Within GGA-PBEsol, MoCoPt2 (No. 123) is found to have a DOS within ~0.2 eV of E_F of 1.309 states/eV per atom, an average Fermi velocity of 2.628 10⁵ m/s, a spin polarization around the Fermi energy of 17.92 % and a largest atomic spin magnetic moment of 0.665 μ_B.